Compound  Symmetry  Functional  Specific surface energy [J/m²]
(201)-oriented Hf₈N₅ surface  P4̄m2  DFT (r2SCAN)  2.20